DFT results

Crystal	System	Functional	Remark	Result
pristine Rh(111)	Cl atom (bonded to S; one of 2 alike) of intact adsorbed SOCl2, areal coverage of 1.01 per square nanometer	r²SCAN+rVV10	at best metastable, as a reacted form is lower	length of the Cl–S bond 2.16 Å; height along the surface normal, measured from the adsorbate-free slab's topmost heavy atom 3.3 Å
hydroxyl-covered monoclinic HfO2(-111) with OH densities of 2.3 nm⁻² (terminal) and 2.3 nm⁻² (bridging)	Cl atom (in ClOS; bonded to S, and to Hf of the surface) of reacted SOCl2 (split into ClOS (on Hf and O) and Cl (on Hf)), areal coverage of 0.76 per square nanometer	r²SCAN+rVV10	other products may be lower	length of the Cl–S bond 2.36 Å; adsorbate–substrate bond distance d(Cl–Hf) 2.72 Å; height along the surface normal, measured from the adsorbate-free slab's topmost heavy atom 0.9 Å